Calculated properties

transition-state theory on rev-vdW-DF2//r2SCAN+rVV10 gives the reaction Cu(hfac)2 → Cu(hfac)* + hfac* (Cu(hfac)2 = bis(hexafluoroacetylacetonato)copper) at a full inhibitor layer of butanethiol (bound by BuSH → C4H9S* + ½ H2; 6.1 per nm²) on clean Cu(111) surface (1.48 nm² cell, gas at 10 Pa) (remark: not checked against measurements; a surface atom is drawn up, over an unknown barrier; from a constrained structure, not a true saddle; with estimated vibrations) a lg(k/s⁻¹) for the reaction starting from the adsorbed state, 250 °C of -6.8.

transition-state theory on optB88-vdW//r2SCAN+rVV10 gives the reaction HfCp(NMe2)3 → Hf(C5H5)(NMe2)2* + NMe2* (HfCp(NMe2)3 = (cyclopentadienyl)tris(dimethylamido)hafnium) at a full inhibitor layer of (dimethylamino)dimethyl(octyl)silane (bound by SiMe2(nOct)(NMe2) → SiC12H28N* + ½ H2; 1.9 per nm²), less one molecule per cell, on clean Ru(0001) surface (1.57 nm² cell, gas at 10 Pa) (remark: not checked against measurements; the inhibitors move aside, over an unknown barrier; the reference layer relaxed to a lower form; with estimated vibrations) a lg(k/s⁻¹) for the reaction starting from the adsorbed state, 250 °C of -9.9.

transition-state theory on optB88-vdW//r2SCAN+rVV10 predicts that the reaction Ru(C5H5)Et(CO)* + H2 → Ru(C5H5)Et(CO)(H2) (which leaves the surface, with the co-reactant's H-H bond parted) on AlN(0001), with NH2 on three in four of the top Al atoms and NH3 on the rest, carrying the product of RuCpEt(CO)2 → Ru(C5H5)Et(CO)* + CO (1.00 nm² cell, gas at 10 Pa) (remark: not checked against measurements; the polar slab has an unscreened field; the precursor's own reaction is doubtful) has a lg(k/s⁻¹) for the reaction starting from the adsorbed state, 250 °C of 5.9.

transition-state theory on optB88-vdW//r2SCAN+rVV10 gives the reaction O-H* + Hf(MeCp)2Me(OMe) → O-Hf(MeCp)2(OMe)* + CH4 (Hf(MeCp)2Me(OMe) = methoxo(methyl)bis(methylcyclopentadienyl)hafnium) on α-cristobalite SiO2(101) with 4.9 single silanols per nm² (1.63 nm² cell, gas at 10 Pa) (remark: r2SCAN+rVV10 missed its lab check on sticking probabilities; an upper limit; with estimated vibrations) a lg(k/s⁻¹) for the reaction starting from the adsorbed state, 250 °C of 2.7.

transition-state theory on HSE06-D3(BJ)//r2SCAN+rVV10 predicts that the reaction MoF6 → MoF5* + F* at a full inhibitor layer of (dimethylamino)trimethylsilane (bound by SiMe3(NMe2) + H* → SiC3H9* + C2H7N; 2.7 per nm²) on amorphous Al2O3 with 7.2 OH/nm² (1.11 nm² cell, gas at 10 Pa) (remark: not checked against measurements; one patch of a glass that a learned potential made; the slab has a lower form; with estimated vibrations) has a lg(k/s⁻¹) for the reaction starting from the adsorbed state, 400 °C of -7.5.

transition-state theory on HSE06-D3(BJ)//r2SCAN+rVV10 predicts that the reaction [C2H5O]* + MoCl5 → Cl* + [C2H5O]MoCl4 at a full inhibitor layer of ethanol (bound by EtOH + OH* → C2H5O* + H2O; 3.4 per nm²), less one molecule per cell, on a-WO3 with 4.1 OH/nm² (W native oxide model) (1.46 nm² cell, gas at 10 Pa) (remark: not checked against measurements; a higher saddle may lie on the way; a lower path may exist; an unconfirmed saddle; one patch of a glass that a learned potential made; with estimated vibrations) has a lg(k/s⁻¹) for the reaction starting from the adsorbed state, 400 °C of -3.2.

transition-state theory on optB88-vdW//r2SCAN+rVV10 predicts that the reaction [C3H4F3S]* + MoO2Cl2 → Cl* + [C3H4F3S]MoO2Cl at a full inhibitor layer of CF3C2H4SH (bound by CF3C2H4SH → C3H4SF3* + ½ H2; 5.9 per nm²) on clean Mo(110) surface (1.54 nm² cell, gas at 10 Pa) (remark: not checked against measurements; from a constrained structure, not a true saddle; its electronic state is in doubt; the top may be a constrained point on the way into the layer; with estimated vibrations) has a lg(k/s⁻¹) for the reaction starting from the adsorbed state, 400 °C of -15.6.

transition-state theory on rev-vdW-DF2//r2SCAN+rVV10 predicts that the reaction [C4H9S]* + Hf(MeCp)2Me2 → Me* + [C4H9S]Hf(MeCp)2Me (Hf(MeCp)2Me2 = dimethylbis(methylcyclopentadienyl)hafnium) at a full inhibitor layer of butanethiol (bound by BuSH → C4H9S* + ½ H2; 6.1 per nm²), less one molecule per cell, on clean W(110) surface (1.48 nm² cell, gas at 10 Pa) (remark: not checked against measurements; from a constrained structure, not a true saddle; the reference layer relaxed to a lower form; with estimated vibrations) has a lg(k/s⁻¹) for the reaction starting from the adsorbed state, 250 °C of -42.8.

transition-state theory on rev-vdW-DF2//r2SCAN+rVV10 predicts that the reaction hexyne → C6H9* + H* (by C-H scission; hexyne = 3-hexyne) on OH-terminated disordered RuO2 layer on Ru(0001) at 3.8 OH/nm², modelling native ruthenium oxide (1.57 nm² cell, gas at 10 Pa) (remark: this method missed its lab check on sticking probabilities; its electronic state is in doubt; one patch of a glass that a learned potential made; with estimated vibrations) has a lg(k/s⁻¹) for the reaction starting from the adsorbed state, 250 °C of 2.9.

transition-state theory on ωB97M-V//r2SCAN+rVV10 gives the reaction Ge2H6 → GeH2(GeH3)* + H* on amorphous HfO2 with 6.7 OH/nm² (1.19 nm² cell, gas at 10 Pa) (remark: r2SCAN+rVV10 missed its lab check on sticking probabilities; one patch of a glass that a learned potential made; other bonds change too; with estimated vibrations) a lg(k/s⁻¹) for the reaction starting from the adsorbed state, 250 °C of -2.7.

transition-state theory on rev-vdW-DF2//r2SCAN+rVV10 gives the reaction SiMe3(NMe2) → SiMe3* + NMe2* (SiMe3(NMe2) = (dimethylamino)trimethylsilane) on clean Rh(111) surface (0.99 nm² cell, gas at 10 Pa) (remark: this method missed its lab check on sticking probabilities; from a constrained structure, not a true saddle; its electronic state is in doubt; r2SCAN+rVV10's magnetism here may be an artefact; with estimated vibrations) a lg(k/s⁻¹) for the reaction starting from the adsorbed state, 250 °C of 10.4.

transition-state theory on rev-vdW-DF2//r2SCAN+rVV10 gives the reaction [C6H5N]H* + Si2Cl6 → [C6H5N]Si(SiCl3)Cl2* + HCl at a full inhibitor layer of aniline (bound by aniline → C6H6N* + ½ H2; 4.5 per nm²), less one molecule per cell, on clean TiN (100) facet (1.78 nm² cell, gas at 10 Pa) (remark: not checked against measurements; from a constrained structure, not a true saddle; with estimated vibrations) a lg(k/s⁻¹) for the reaction starting from the adsorbed state, 400 °C of 0.5.